Computed values

Task: estimate the r2SCAN+rVV10 result for RuIr2 (Immm).
Answer: DOS near E_F (about ±0.4 eV) 0.865 states/eV per atom